| compound | space group | system | theory | remark | kinetic barrier to dissociation of surface-bound H2 with the r2SCAN meta-GGA [eV] | r2SCAN saddle-point energy for H2 dissociation [eV] | r2SCAN dissociative adsorption energy of H2 (adjacent fragments) [eV] |
|---|---|---|---|---|---|---|---|
| La3 S1 Te2 | #164 | (11-20) slab | DFT-r2SCAN | on (11−20), next to La | 0.02 | -0.23 | -2.05 |